Calculated properties

1. hydroxylated monoclinic HfO2(001) surface (7.6 bridging OH/nm²), surface Hf atom (bonded to 5 O, and to F of the adsorbate; 1.3 Å below the adsorbate-free surface's top heavy atom) beside reacted NF3 (split into NO (with O from the slab, on O) and 3 × F (on Hf)), θ = 0.95 nm⁻²: r2SCAN ΔSCF on r2SCAN+rVV10 geometries (remark: its lab check passed, but had no case like this; its calibration, in a metal, may not carry over; other products may be lower; less sure for a transition metal in a compound) core-level Hf 4f7/2 binding energy (from the vacuum level of the adsorbate-free surface, calibrated to one measured line) 21.41 eV